First-principles data

* rutile TiO2 with 2 Ti replaced by Al and 1 oxygen vacancy in a supercell of 16 formula units, lowest-energy configuration found, (110) film epitaxially strained to RuO2, space group Cm: PBEsol (remark: not checked against measurements; the rutile cell can't hold a distortion that may lower it; for one orientation of the dopants) lowest zone-center optical phonon (47-atom cell, no LO-TO splitting) 57 cm-1, highest zone-center optical phonon (47-atom cell, no LO-TO splitting) 872 cm-1
* pseudomorphic Os on V(100): PBEsol (remark: the same calculation in r2SCAN+rVV10 missed its lab check on wetting) energy per atom to add monolayer 1 from the unstrained bulk metal (negative if it wets) -0.29 eV, energy per atom to add monolayer 2 from the unstrained bulk metal 1.10 eV, energy per atom to add monolayer 3 from the unstrained bulk metal 0.40 eV, change in surface energy from the first monolayer, against the bulk metal -0.53 J/m², binding energy per atom of the first monolayer against free atoms (positive if bound) 9.75 eV, energy per atom to bury the first monolayer under the substrate's top layer -0.37 eV
* zinc(II) oxide, magnesium dopant on a zinc site paired with a missing zinc atom, charge 0, spin 1, about C1 symmetry, nucleus: Zn with 4 O at 1.94 to 2.00 Å, 3.97 Å from the atom with the most spin: HSE06 quadrupole coupling eQVzz/h of ⁶⁷Zn 16.7 MHz, field-gradient asymmetry η 0.33, net spin on the atom (in its Voronoi cell) 0.006 electrons, net s spin on the atom (in its PAW sphere) -0.005 electrons, net p spin on the atom (in its PAW sphere) -0.006 electrons, net d spin on the atom (in its PAW sphere) 0.017 electrons
* InGaZnO4 (amorphous), O vacancy holding one H (charge 0; as H on metal; the missing O was bonded to 2 Ga and 1 Zn; nearest metals Zn at 1.8 Å, Ga at 1.9 Å, Ga at 1.9 Å, Zn at 3.2 Å and In at 3.3 Å): r2SCAN (remark: not checked against measurements; a learned potential made the glass; it may ionize in a larger cell; this form is never the stable one in HSE06) standard deviation of the whole ESR pattern from In, Ga and H hyperfine splittings 130.7 mT, standard deviation of the whole ESR pattern from In, Ga and H hyperfine splittings (without the nucleus that adds most) 28.3 mT, participation ratio of the spin (as a share of a cell of about 170 atoms) 0.027
* copper dialuminide (I4/mcm, tetragonal), iodine interstitial, p(HI) = p(H2) = 1 bar, assuming no compound formation: r²SCAN+rVV10 on rescaled r²SCAN geometries (remark: not checked against measurements; the small cell strains the interstitial, raising its energy) log10 of the solubility in I atoms per host atom (100 °C) -66.2, log10 of the solubility in I atoms per host atom (400 °C) -38.8, log10 of the solubility in I atoms per host atom (800 °C) -26.0
* Si36F8O68 model of FSG (SiOF) containing 7 atom % F, one HCl molecule, at the transition state in the bottleneck of one simulation cell, within a ring of 7 Si and 7 O, centered 2.02 Å from the nearest atom of the unperturbed glass, shortest contact H···O 1.80 Å: r²SCAN+rVV10 (remark: the glass is a bond-switching model) harmonic wavenumber of the guest with the glass held still (highest mode) 2730 cm-1, harmonic wavenumber of the guest with the glass held still (2nd highest mode) 590 cm-1, harmonic wavenumber of the guest with the glass held still (3rd highest mode) 390 cm-1, harmonic wavenumber of the guest with the glass held still (4th highest mode) 240 cm-1, harmonic wavenumber of the guest with the glass held still (5th highest mode) 190 cm-1
* wurtzite Al0.83Sc0.17N alloyed with La at 8.33% of the cation sites, σ = 0, monodomain, single SQS configuration, Al36Sc8La4N48: PBEsol (remark: the same calculation in r2SCAN+rVV10 missed its lab check) piezoelectric constant d33 15.4 pm/V, piezoelectric constant d31 -6.0 pm/V, piezoelectric constant d15 -5.6 pm/V, piezoelectric constant d33,f of a clamped film (along c) 9.48 pm/V
* Cl in place of one Si atom in the top plane of the Si-terminated hexagonal MoSi2(10-11) surface, relaxed Cl position: off-site: r²SCAN+rVV10 on rescaled rev-vdW-DF2 geometries (remark: the same calculation in rev-vdW-DF2 missed its lab check on pure metals; metastable, as the impurity lies lower away from the site) substitution energy (Cl taken from gaseous HCl minus ½ H2, Si returned to solid Si) -0.32 eV, segregation energy (from the like site 4.5 Å deep, negative if this site is favored) -4.82 eV